Calculated properties

CuK₂RbF₆ (space group P2₁/c) was studied in hybrid DFT (HSE06), where its calculated E$_g$ equals 4.32 eV. Within r2SCAN+rVV10, Na$_3$La$_2$PuS$_6$ (space group C2/m) is found to have a calculated E$_g$ of 0.96 eV. LiAg$_2$RhBr$_6$ (space group R3) was studied in r2SCAN+rVV10, where its calculated E$_g$ equals 1.32 eV. PaIrS$_4$ (space group Cccm) was studied in hybrid DFT (HSE06), where its calculated E$_g$ equals 1.63 eV. strontium magnesium pyrophosphate (space group P2$_1$/c) was studied in hybrid DFT (HSE06), where its calculated E$_g$ equals 7.39 eV. Within hybrid DFT (HSE06), UVN$_2$ (space group Pnma) is found to have a calculated E$_g$ of 0.18 eV. Within hybrid DFT (HSE06), C3H7N3O4S (space group P21/c) is found to have a calculated E$_g$ of 6.31 eV. Within DFT (r2SCAN), TlHSeO$_4$ (space group P2$_1$/m) is found to have a calculated E$_g$ of 4.24 eV. Within DFT (r2SCAN), Sc$_2$Zr$_3$Sb$_3$ (space group P6$_3$/mcm) is found to have a calculated E$_g$ of 0.00 eV. Within DFT (r2SCAN), RbSb(CO$_3$)$_2$ (space group C2/c) is found to have a calculated E$_g$ of 4.84 eV. Within hybrid DFT (HSE06), Rb$_3$TiF$_6$ (space group P$\bar{1}$) is found to have a calculated E$_g$ of 3.34 eV. yttrium borate (space group Cmcm) was studied in hybrid DFT (HSE06), where its calculated E$_g$ equals 6.01 eV. Within hybrid DFT (HSE06), PrSeF (space group P4/nmm) (remark: 4f levels left out) is found to have a calculated E$_g$ of 1.76 eV. Within DFT (r2SCAN), SrZnOTe (space group Pnma) is found to have a calculated E$_g$ of 2.40 eV. Ca$_2$Pt$_4$Sn$_3$ (space group Cmce) was studied in hybrid DFT (HSE06), where its calculated E$_g$ equals 0.00 eV. Ca$_3$Al$_2$N$_4$ (space group Pnnm) was studied in hybrid DFT (HSE06), where its calculated E$_g$ equals 2.85 eV.